* H/Si(110) at 1 ML coverage (one H atop each surface Si), band of the Mo-Cl stretch of Cl bonded to Mo (mixed with the motion of the slab's own bonds; one mode per cell) at the reacting site after the step Si-H* + MoO2Cl2 → Si-MoO2Cl* + HCl, supercell cross-section 1.3 nm²: r²SCAN+rVV10 (remark: the product may have lower forms) average length of the stretching bonds 2.261 Å, axial component of the bond's Cartesian interatomic force constant 16.0 eV/Å², share of the assigned vibration in the band 42 %
* amorphous SiO2 with 4.1 OH per nm², band of the antisymmetric C-H stretch of CH3 bonded to N (the higher in wavenumber of 2 such; one mode per cell) at the reacting site before the step O-H* + O-SiMe2(NMe2)* → (O)2SiMe2* + HNMe2 (earlier: SiMe2(NMe2)2 binds at O-H and loses NMe2 as HNMe2), 1.5 nm² cell: PBEsol (remark: one small patch, and a learned potential made the glass) average length of the stretching bonds 1.102 Å
* saturated AlN(10-10) with one Al–NH2 bond per topmost Al and one N–H bond per topmost N, band of the symmetric N-H stretch of weakly hydrogen-bonded NH2 bonded to Al (6 modes per cell) at the reacting site before the step N-H* + HfCl4 → N-HfCl3* + HCl, supercell cross-section 0.9 nm²: PBEsol average length of the stretching bonds 1.029 Å
* β-Si3N4(0001) with 6.0 NH2 and 6.0 NH per nm², band of the Hf-N stretch of NH2 bonded to Hf (mixed with the rock of NH2 bonded to Hf and Si; motion of the slab's own bonds; one mode per cell) at the reacting site after the step N-HfCl3* + NH3 → N-HfCl2(NH2)* + HCl (earlier: HfCl4 binds at N-H and loses Cl as HCl), 1.5 nm² cell: r²SCAN+rVV10 (remark: the product may have lower forms) average length of the stretching bonds 2.108 Å, axial component of the bond's Cartesian interatomic force constant 11.5 eV/Å²
* saturated GaN(10-10) with one Ga–NH2 bond per topmost Ga and one N–H bond per topmost N, band of the Ga-N stretch of NH2 bonded to Ga (mixed with the antisymmetric Ga-N stretch of NH bonded to three Ga; skeletal bend at NH bonded to three Ga; 6 modes per cell), supercell cross-section 1.0 nm²: rev-vdW-DF2 average length of the stretching bonds 1.904 Å